Simulation summary

## AuScSn₂O₆ (Pmm2), under an applied pressure of 2.5 GPa
DFT (PBE) results
calculated smallest direct gap: 1.053 eV